First-principles data

Crystal, Case, Functional, Remark, "Reactant-complex free energy at 25 °C, referenced to the free reactants [kJ mol⁻¹]", G(TS) − ΣG(isolated reactants) for Ga–N bond cleavage at 25 °C [kJ mol⁻¹], ΔGPC relative to isolated reactants (T = 25 °C) [kJ mol⁻¹]
OH⁻-induced splitting of GaF2(H2O)-NHGa(OH)2(H2O) (GaN model cluster) at its Ga–N bond under aqueous conditions, "3 further explicit waters, etchant at 1 mol/L, hydrolysis", PBE0-D3(BJ)/SMD//B3LYP-D4, "this method missed its lab check; includes the metal's uptake of water; the metal may hold too few waters; forms with a further bridge, which can be much lower, were left out", -51.6, -1.9, -67.1